First-principles data

We ran r2SCAN on Zr substitution for Hf at the (100) twin boundary in m-HfO2 (most stable site, charge 0, one solute atom per 1.10 nm²) and found that its solute-to-nearest-O distance for the Zr solute is 2.06 Å, its Bader charge of the zirconium solute is 2.69 e and its V_Voronoi of the Zr solute is 9.4 Å3.